Computed values

At the r²SCAN+rVV10 level, the reaction SiH2Cl* → SiHCl* + H* (decomposition of an adsorbed fragment; the group's H moves to a surface Si atom that is bonded to its site, and its Si atom bonds to a surface Si atom that is bonded to its site) at neighbouring atoms of two dimers in one row (Si-SiH2Cl and Si-Cl) on otherwise uncovered silicon (001) surface with 2×1 periodicity (2.36 nm² cell) (remark: this method missed its lab check on barriers; a bare dimer is flat rather than buckled in some state) shows an activation energy of 0.67 eV and a reverse barrier height Eb,rev of 0.83 eV.
At the RPBE//r²SCAN+rVV10 level, the etch step (*O)3Si(NH2) + H2O(g) → (*O)3Si(OH) + NH3(g) (H2O replacing NH2) on α-cristobalite SiO2(101) with 4.9 single silanols per nm² (1.63 nm² cell) (remark: r2SCAN+rVV10 missed its lab check on barriers) shows a reaction barrier measured from the adsorbed initial state of 1.53 eV, an E(TS) − E(separated reactants) of 1.11 eV and a ΔE‡_rev (adsorbed products → TS) of 1.49 eV.